Computed values

Within RPBE, a single Cr atom adsorbed on Co(0001) (remark: functionals disagree on its spin) is found to have a distance to the nearest Co atom (at its lowest site) of 2.46 Å, a height above the clean surface's outermost atom (at its lowest site) of 1.97 Å, a Bader charge (at its lowest site) of 0.50 e and a magnitude of its Hirshfeld spin moment (at its lowest site) of 4.19 μB.